Simulation summary

Calculations on monoclinic Mg1 O6 Rh1 Y2 [P2₁/c] with r²SCAN yield a Pugh's ductility index (B/G) of 2.15, a longitudinal sound velocity of 7.03 km s⁻¹, a transverse sound velocity of 3.77 km s⁻¹, an average elastic wave velocity vm of 4.21 km s⁻¹, a Debye temperature θD of 558 K and a minimum lattice contribution to the thermal conductivity of 1.6 W m-1 K-1.

With r2SCAN+rVV10, we obtain for AuSO4 [P-1] a Pugh's ductility index (B/G) of 2.26, a longitudinal sound velocity of 2.69 km s⁻¹, a transverse sound velocity of 1.42 km s⁻¹, an average elastic wave velocity vm of 1.58 km s⁻¹, a Debye temperature θD of 195 K and a minimum lattice contribution to the thermal conductivity of 0.53 W m-1 K-1.

Calculations on monoclinic Se8 Ta3 W1 [Cm] with r2SCAN+rVV10 (remark: metallic, and in good metals electrons carry most of the heat) yield a Pugh's ductility index (B/G) of 1.56, a longitudinal sound velocity of 3.25 km s⁻¹, a transverse sound velocity of 1.91 km s⁻¹, an average elastic wave velocity vm of 2.12 km s⁻¹, a Debye temperature θD of 226 K and a minimum lattice contribution to the thermal conductivity of 0.50 W m-1 K-1.

Calculations on cubic Cu1 Fe4 Mo1 [F-43m] with r²SCAN (remark: metallic, and in good metals electrons carry most of the heat) yield a Pugh's ductility index (B/G) of 1.68, a longitudinal sound velocity of 6.01 km s⁻¹, a transverse sound velocity of 3.46 km s⁻¹, an average elastic wave velocity vm of 3.84 km s⁻¹, a Debye temperature θD of 497 K and a minimum lattice contribution to the thermal conductivity of 1.4 W m-1 K-1.

With r2SCAN+rVV10, we obtain for monoclinic Cs2 Se4 Te1 [C2/m] a Pugh's ductility index (B/G) of 1.95, a longitudinal sound velocity of 2.57 km s⁻¹, a transverse sound velocity of 1.42 km s⁻¹, an average elastic wave velocity vm of 1.58 km s⁻¹, a Debye temperature θD of 143 K and a minimum lattice contribution to the thermal conductivity of 0.28 W m-1 K-1.

Calculations on NaSr3BiO6 [R-3c] with r²SCAN yield a Pugh's ductility index (B/G) of 1.77, a longitudinal sound velocity of 5.10 km s⁻¹, a transverse sound velocity of 2.89 km s⁻¹, an average elastic wave velocity vm of 3.22 km s⁻¹, a Debye temperature θD of 386 K and a minimum lattice contribution to the thermal conductivity of 0.98 W m-1 K-1.

With r2SCAN+rVV10, we obtain for orthorhombic Br2 O1 Ru1 [Immm] a Pugh's ductility index (B/G) of 1.55, a longitudinal sound velocity of 4.12 km s⁻¹, a transverse sound velocity of 2.43 km s⁻¹, an average elastic wave velocity vm of 2.69 km s⁻¹, a Debye temperature θD of 292 K and a minimum lattice contribution to the thermal conductivity of 0.66 W m-1 K-1.

With r2SCAN+rVV10, we obtain for BaLaSb2Se6 [P21/c] a Pugh's ductility index (B/G) of 1.79, a longitudinal sound velocity of 3.33 km s⁻¹, a transverse sound velocity of 1.88 km s⁻¹, an average elastic wave velocity vm of 2.09 km s⁻¹, a Debye temperature θD of 204 K and a minimum lattice contribution to the thermal conductivity of 0.42 W m-1 K-1.

Calculations on tetragonal ordered MnCo₂Ga₀.₅Al₀.₅ [P4/mmm] with r²SCAN (remark: metallic, and in good metals electrons carry most of the heat) yield a Pugh's ductility index (B/G) of 1.78, a longitudinal sound velocity of 6.48 km s⁻¹, a transverse sound velocity of 3.68 km s⁻¹, an average elastic wave velocity vm of 4.09 km s⁻¹, a Debye temperature θD of 541 K and a minimum lattice contribution to the thermal conductivity of 1.5 W m-1 K-1.

With r²SCAN, we obtain for Eu2AgSi3 [Fddd] (remark: metallic, and in good metals electrons carry most of the heat) a Pugh's ductility index (B/G) of 1.36, a longitudinal sound velocity of 4.64 km s⁻¹, a transverse sound velocity of 2.83 km s⁻¹, an average elastic wave velocity vm of 3.12 km s⁻¹, a Debye temperature θD of 331 K and a minimum lattice contribution to the thermal conductivity of 0.72 W m-1 K-1.

Calculations on cubic Cu1 Sc1 Y1 Zn1 [F-43m] with r²SCAN (remark: metallic, and in good metals electrons carry most of the heat) yield a Pugh's ductility index (B/G) of 2.32, a longitudinal sound velocity of 4.70 km s⁻¹, a transverse sound velocity of 2.46 km s⁻¹, an average elastic wave velocity vm of 2.75 km s⁻¹, a Debye temperature θD of 303 K and a minimum lattice contribution to the thermal conductivity of 0.73 W m-1 K-1.

Calculations on cubic Mn1 Se8 V4 [F-43m] with r²SCAN yield a Pugh's ductility index (B/G) of 1.96, a longitudinal sound velocity of 4.38 km s⁻¹, a transverse sound velocity of 2.42 km s⁻¹, an average elastic wave velocity vm of 2.69 km s⁻¹, a Debye temperature θD of 290 K and a minimum lattice contribution to the thermal conductivity of 0.67 W m-1 K-1.

Calculations on Mg3Te2Se [Cc] with r2SCAN+rVV10 yield a Pugh's ductility index (B/G) of 2.94, a longitudinal sound velocity of 4.09 km s⁻¹, a transverse sound velocity of 1.98 km s⁻¹, an average elastic wave velocity vm of 2.23 km s⁻¹, a Debye temperature θD of 212 K and a minimum lattice contribution to the thermal conductivity of 0.46 W m-1 K-1.

With r²SCAN, we obtain for tetragonal Co1 In5 Tm1 [P4/mmm] (remark: metallic, and in good metals electrons carry most of the heat) a Pugh's ductility index (B/G) of 2.00, a longitudinal sound velocity of 3.86 km s⁻¹, a transverse sound velocity of 2.12 km s⁻¹, an average elastic wave velocity vm of 2.36 km s⁻¹, a Debye temperature θD of 252 K and a minimum lattice contribution to the thermal conductivity of 0.58 W m-1 K-1.

Calculations on Mg14AgIn [P4/mmm] with r²SCAN (remark: metallic, and in good metals electrons carry most of the heat) yield a Pugh's ductility index (B/G) of 2.84, a longitudinal sound velocity of 4.86 km s⁻¹, a transverse sound velocity of 2.38 km s⁻¹, an average elastic wave velocity vm of 2.67 km s⁻¹, a Debye temperature θD of 284 K and a minimum lattice contribution to the thermal conductivity of 0.68 W m-1 K-1.

Calculations on orthorhombic Ag3 N5 O6 [Cmc2₁] with r²SCAN yield a Pugh's ductility index (B/G) of 4.74, a longitudinal sound velocity of 3.23 km s⁻¹, a transverse sound velocity of 1.31 km s⁻¹, an average elastic wave velocity vm of 1.48 km s⁻¹, a Debye temperature θD of 189 K and a minimum lattice contribution to the thermal conductivity of 0.60 W m-1 K-1.